First-principles data

Compound & Symmetry & Case & Method & Remark & Result & experiment \\
\hline
AuTl$_{2}$ & I4/mcm & Tl-site Pb, 25% Pb doping & WC+SOC & - & D(E) averaged from about 0.4 eV below to about 0.4 eV above E$_{F}$ 0.438 states/eV per atom & - \\
Al$_{2}$TeSe & - & Se-site S in a sheet, sublattice concentration 1/12 & PBE & - & calculated max. energy gap near E$_{F}$ 1.649 eV; calculated E$_{gap}$ (HOMO-LUMO) 1.649 eV & - \\
Pb$_{5}$Se$_{3}$Te$_{2}$(100) surface & C2/m & 12.7-Å-thick slab & PBE & doubtful: it includes the strain energy of another functional's geometry & E$_{surf}$ 0.3 J/m^2 & - \\
Sn3S2Se4 & C2/m & sheet, 1 layer & PBE+D3(BJ) & - & reciprocal of the direction-averaged inverse hole effective mass 0.410 m_e & - \\
LaPt2Si2 & I4/mmm & neutral La interstitial, 25-atom cell, from the pure elements & SevenNet-0 (machine-learned potential) & - & E$_{form}$ 4.2 eV & - \\
rhombohedral Sb(0001) surface & - & 11.1-Å-thick slab & PBE & - & electron work function 4.4 eV & Sb (rhombohedral, R-3m): work function 4.6 eV \\
TiVC$_{2}$(110) surface & P4/mmm & 8.4-Å-thick slab & r2SCAN & - & electron work function 4.1 eV & - \\
GeSi$_{3}$O$_{8}$ & Immm & neutral Si vacancy defect (site 1 of 2), 48-site supercell, all Δμ = 0 relative to the elemental phases & PBEsol & - & E$_{form}$ 14.5 eV & - \\
InGaN$_{2}$ & P3m1 & neutral Li interstitial, (0001) biaxial strain ε = +1% (indexed on the ordered crystal's axes), 36 atoms per cell & PBEsol & - & maximum displacement of a host atom from its unrelaxed position 0.109 Å & - \\
InGaO3 & R3c & Ge substituting for Ga, 1 in 8 & r2SCAN & - & energy of substitution 2.1 eV & - \\
rutile VO$_{2}$(001) surface & - & 6.8-Å-thick slab & LDA & - & D(E) averaged from about 0.2 eV below to about 0.2 eV above E$_{F}$ 0.651 states/eV per atom & - \\
LiNb2O5 & Pmmn & (010) surface, 6.1 Å film & PBEsol & - & electron work function 3.1 eV & - \\